First-principles data

formula & symmetry & system & theory & IP [eV] \\
\hline
Na2PtS2 & Cmc21 & (100) surface, 3.6 Å film & DFT (PBEsol) & 4.03 \\